According to RPBE//rev-vdW-DF2, the reaction Si2H6* + Br* → SiH3SiH2* + HBr* on Si-terminated tetragonal MoSi2(112) precovered with 6.5 Br per nm² (1.24 nm² cell) (remark: the surface itself rearranges; the layer rearranges into a higher form than its reference, and a lower one may exist; the layer has a lower arrangement that the search missed; the barrier may be too high, as the path starts above the reactants' lowest state) has an E<sub>TS</sub> − E(separately adsorbed products) of 1.80 eV. According to RPBE//rev-vdW-DF2, CH<sub>3</sub>CH<sub>2</sub>OH* dissociation to CH<sub>3</sub>CH<sub>2</sub>O* + H* on Cl/Mo(110) with 8.9 Cl atoms/nm² (1.12 nm² cell) (remark: the layer rearranges into a higher form than its reference, and a lower one may exist) has an E<sub>TS</sub> − E(separately adsorbed products) of 1.03 eV. According to rev-vdW-DF2, CH<sub>3</sub>CH<sub>2</sub>I* → CH<sub>2</sub>CH<sub>2</sub>I* + H* on Rh(111) precovered with 1.3 hfac nm⁻² (1.57 nm² cell, hfac: hexafluoroacetylacetonate) (remark: this method missed its lab check on clean surfaces' barriers; an adsorbed state may be short-lived; further bonds break past the saddle) has an E<sub>TS</sub> − E(separately adsorbed products) of 0.60 eV. According to rev-vdW-DF2, HCOOH(ads) → COOH(ads) + H(ads) on Ru(10-15) at a C<sub>2</sub>H<sub>5</sub> precoverage of 5.9 nm⁻² (1.35 nm² cell) (remark: this method missed its lab check on clean surfaces' barriers; the layer rearranges into a lower form than its reference; the layer rearranges into a higher form than its reference, and a lower one may exist; the layer has a lower arrangement that the search missed; the search may have missed a lower arrangement of the layer) has an E<sub>TS</sub> − E(separately adsorbed products) of 1.41 eV. At the RPBE//rev-vdW-DF2 level, the reaction SiH2I2* → SiHI2* + H* on Si-terminated NiSi2(111) precovered with 8.7 Cl per nm² (1.15 nm² cell) (remark: the surface itself rearranges; an adsorbed state may be short-lived; the layer rearranges into a higher form than its reference, and a lower one may exist) shows an E<sub>TS</sub> − E(separately adsorbed products) of 1.33 eV. According to optB88-vdW//rev-vdW-DF2, the reaction C6H6* → cyclo[CCHCHCHCHCH]* + H* on Si-terminated tetragonal WSi2(112) precovered with 14.5 Si per nm² (1.24 nm² cell) (remark: the same calculation in rev-vdW-DF2 missed its lab check on clean surfaces' barriers; the surface itself rearranges; the layer rearranges into a lower form than its reference; the search may have missed a lower arrangement of the layer) has an E<sub>TS</sub> − E(separately adsorbed products) of 1.83 eV. At the r2SCAN+rVV10//rev-vdW-DF2 level, the reaction SiH<sub>2</sub>I<sub>2</sub>* → SiH<sub>2</sub>I* + I* on Ni-terminated δ-Ni<sub>2</sub>Si(100) (axes b < a < c) precovered with 5.7 Cl per nm² (1.05 nm² cell) (remark: the same calculation in rev-vdW-DF2 missed its lab check on clean surfaces' barriers) shows an E<sub>TS</sub> − E(separately adsorbed products) of 1.65 eV, a transition-state level on the energy profile, with the gas-phase reactant as zero of -1.43 eV and a transition-state destabilisation relative to the clean surface, both energies referenced to the gas (positive = less stable) of 1.08 eV. According to rev-vdW-DF2, the reaction SiH4* → SiH3* + H* on Co/Si-terminated CoSi(100) precovered with 3.2 Me-amd per nm² (1.56 nm² cell, Me-amd: N,N'-dimethylacetamidinate) (remark: this method missed its lab check on clean surfaces' barriers; the layer rearranges into a lower form than its reference; the layer has a lower arrangement that the search missed) has an E<sub>TS</sub> − E(separately adsorbed products) of 0.59 eV.